RuCuAl (No. 216) by PBEsol+DMFT → largest lasting moment of a d shell in the paramagnet 0.191 μB, largest instantaneous moment of a d shell 1.488 μB